DFT results

first intermediate in the cleavage of the Ge–Si bond of the SiGe cluster model Ge(SiH3)(OH)2-SiH3 by HF2⁻ in water, 1 further explicit water, etchant at 1 mol/L, associative path; at this point: adduct by ωB97M-V/SMD//B3LYP-D4 => Ge-Si Wiberg bond order (bond to the leaving group) 0.93, intrinsic atomic orbital charge on the central Ge 0.89 e, intrinsic atomic orbital charge on the leaving Si 0.41 e, Ge-F Wiberg bond order (new bond) 0.28
fourth transition state in the aqueous oxidation of the Ge-Si bond of Ge(SiH3)(OH)2-SiH3 (a cluster model of SiGe) by H2O2 with F⁻, 3 further explicit waters, etchant at 1 mol/L, its parts already together, multistep oxidation; at this point: Ge-O forms, O-O breaks and 2 H transfers by ωB97M-V/SMD//B3LYP-D4 => Ge-Si Wiberg bond order (bond to the leaving group) 0.24, intrinsic atomic orbital charge on the central Ge 0.57 e, intrinsic atomic orbital charge on the leaving Si 0.89 e, Ge-O Wiberg bond order (forming bond) 0.19
intermediate in the aqueous oxidation of the Ge-Si bond of GeH3-SiH3 (a cluster model of SiGe) by HO2⁻, 3 further explicit waters, etchant at 1 mol/L, multistep oxidation; at this point: with the bond whole by ωB97M-V/SMD//B3LYP-D4 => Ge-Si Wiberg bond order (bond to the leaving group) 0.72, intrinsic atomic orbital charge on the central Ge -0.02 e, intrinsic atomic orbital charge on the leaving Si 0.71 e
second intermediate in the aqueous cleavage of the Ge-Si bond of Ge(SiH3)F2-SiH3 (a cluster model of SiGe) by F⁻, 3 further explicit waters, etchant at 1 mol/L, associative path; at this point: adduct by ωB97M-V/SMD//B3LYP-D4 => Ge-Si Wiberg bond order (bond to the leaving group) 0.87, intrinsic atomic orbital charge on the central Ge 1.07 e, intrinsic atomic orbital charge on the leaving Si 0.33 e, Ge-O Wiberg bond order (new bond) 0.22
second intermediate in the aqueous oxidation of the Ge-Si bond of Ge(OSiH3)2(SiH3)-SiH3 (a cluster model of SiGe under its native oxide) by peracetic acid, 3 further explicit waters, etchant at 1 mol/L, multistep oxidation; at this point: with the bond whole by ωB97M-V/SMD//B3LYP-D4 => Ge-Si Wiberg bond order (bond to the leaving group) 0.80, intrinsic atomic orbital charge on the central Ge 0.76 e, intrinsic atomic orbital charge on the leaving Si 0.61 e
first transition state in the aqueous oxidation of the Ge-Si bond of Ge(OH)2F-SiH3 (a cluster model of SiGe) by peracetic acid, 3 further explicit waters, etchant at 1 mol/L, multistep oxidation; at this point: Ge-O forms and H transfer by ωB97M-V/SMD//B3LYP-D4 => Ge-Si Wiberg bond order (bond to the leaving group) 0.91, intrinsic atomic orbital charge on the central Ge 1.35 e, intrinsic atomic orbital charge on the leaving Si 0.43 e, Ge-O Wiberg bond order (forming bond) 0.18
TS1 structure on the aqueous-phase pathway for Ge–Si scission of Ge(SiH3)(OH)2-SiH3 (a molecular model of SiGe) by the HF2⁻ anion, 1 further explicit water, etchant at 1 mol/L, associative path; at this point: Ge-F forms by ωB97M-V/SMD//B3LYP-D4 => Ge-Si Wiberg bond order (bond to the leaving group) 0.93, intrinsic atomic orbital charge on the central Ge 0.86 e, intrinsic atomic orbital charge on the leaving Si 0.41 e, Ge-F Wiberg bond order (forming bond) 0.09
TS1 structure on the aqueous-phase pathway for Ge–Si scission of GeH(OH)2-SiH3 (a molecular model of SiGe) by the HF2⁻ anion, 3 further explicit waters, etchant at 1 mol/L, direct path with no adduct; at this point: Ge-F forms, Ge-Si breaks and 2 H transfers by ωB97M-V/SMD//B3LYP-D4 => Ge-Si Wiberg bond order (bond to the leaving group) 0.12, intrinsic atomic orbital charge on the central Ge 1.49 e, intrinsic atomic orbital charge on the leaving Si -0.28 e, Ge-F Wiberg bond order (forming bond) 0.56